amorphous-phase InGaZnO4, In atom (bonded to 6 O; 3.94 Å from the defect) at interstitial H (charge -1; as H on metal; nearest metals Zn at 1.6 Å, Zn at 1.8 Å, In at 2.7 Å, In at 2.7 Å and Zn at 3.2 Å) | r2SCAN meta-GGA (remark: such values missed their lab check, which had only other elements; a learned potential made the glass; usually not the lowest form at this charge; includes a lasting rearrangement of the glass) | C_Q (e²qQ/h) of ¹¹⁵In -114 MHz | electric field gradient asymmetry parameter 0.84